Calculated properties

We ran r2SCAN on LiInS₂ (lithium thioindate) [Pna2₁, orthorhombic] and found that its mh* along c is 1.4 m0, its a-axis hole effective mass is 1.5 m0 and its m*h,b is 2.0 m0.
We ran r2SCAN on tetragonal mercuric oxide and found that its average partial charge on mercury by Bader partitioning is 1.00 e and its average partial charge on oxygen by Bader partitioning is -1.00 e.
When BaPdN [P4₂/mmc, tetragonal] is calculated with r2SCAN, the reflectivity (450 nm) is 20 %, the reflectivity (550 nm) is 19 %, the reflectivity (633 nm) is 24 % and the reflectivity (650 nm) is 25 %.
When Cs₃LuSb₂O₆ [P3̄m1, trigonal] is calculated with r2SCAN, the convex hull distance ΔE_hull is 0.0 meV per atom, the E_coh is 4.48 eV/atom, the crystallographic density Dx is 5.78 g/cm3 and the formation enthalpy with spin-orbit coupling is -2.102 eV/atom.